DFT results

formula  space group  case  theory  electron affinity χ [eV]
hexagonal BiBaLi  P6$_{3}$/mmc  (11$\bar{2}$0) surface plane, 12.4 Å slab  vdW-DF-cx  2.6